DFT results

SrGa2P2 (P63/mmc), on the lattice of CaGa2P2; PET-OMAD-S (machine-learned potential); elastic stiffness coefficient c44: 51.70 GPa; Poisson's ratio (Voigt–Reuss–Hill average): 0.245; longitudinal wave speed cL in a polycrystal: 5.580 km s⁻¹; polycrystalline transverse sound velocity: 3.241 km s⁻¹; Debye temperature (elastic): 391.0 K
Co4FeCrGe2 (R-3m); PET-OMat-S (machine-learned potential); elastic stiffness coefficient c44: 65.37 GPa
Al2Pt (I4/mmm), on the lattice of CoAl2; PBEsol; elastic stiffness coefficient c44: 140.4 GPa
ordered Si0.5Ge0.5 (P-6m2); GFN1-xTB (tight binding); elastic stiffness coefficient c44: 29.76 GPa; Poisson's ratio (Voigt–Reuss–Hill average): 0.292; empirical Vickers hardness estimate: 5.657 GPa; longitudinal wave speed cL in a polycrystal: 5.933 km s⁻¹; polycrystalline transverse sound velocity: 3.215 km s⁻¹; Debye temperature (elastic): 375.2 K